First-principles data

crystal, space group, case, theory, remark, γ_surf [J/m²]
Ta5Ga3, P63/mcm, (11-22) surface, r2SCAN, -, 2.1
LaPt, Cmcm, (111) surface, r2SCAN, -, 0.9
AcGaGe(10-12), P63/mmc, -, r2SCAN, -, 0.7
Sc2CO(001), I41/amd, -, r2SCAN, -, 1.3
LaPd2In(0001), P63/mmc, -, r2SCAN, -, 1.1
HfMoO2(PO4)2(001), P4/n, -, r2SCAN, -, 0.2
Pb3BiTe5(0001), P3m1, -, r2SCAN, -, 0.1
Li2BaI4, Pnma, (101) surface, r2SCAN+rVV10, -, 0.3
OsAl(100), Pm-3m, -, r2SCAN, -, 2.9
Ba2InN, Cmcm, (130) surface, r2SCAN+rVV10, -, 0.5
Sr2CuSi(0001), P63/mmc, -, r2SCAN+rVV10, -, 0.4
CaPb2O5(021), C2/c, -, r2SCAN+rVV10, -, 0.9
YSbSe, I4/mmm, (110) surface, r2SCAN+rVV10, -, 0.6
Ti5CuSb2(001), I4/mcm, -, r2SCAN, -, 1.6
Mg10Pd9Au2(001), I4/mmm, -, r2SCAN, -, 1.0
KTh2PaAs4(0001), R-3m, another cut, r2SCAN, -, 0.8
YPd2Sb, Fm-3m, (100) surface, r2SCAN, -, 1.1
Sr2La7In3N3(130), Cmmm, -, PBE, -, 0.7
Sc2MgGa2(001), P4/mbm, -, PBE, -, 1.3
K2CoIrS4(10-1), P2/m, no spin, r2SCAN+rVV10, -, 0.6
NaIn2Cl3(151), Cmmm, -, r2SCAN+rVV10, -, 0.2
Hf4IrTl, P4/mmm, (103) surface, r2SCAN, -, 1.6
SrZrTeO6(10-11), P312, -, r2SCAN+rVV10, may be polar, 1.1
Cs2YbCl4(211), I4/mmm, -, r2SCAN+rVV10, -, 0.4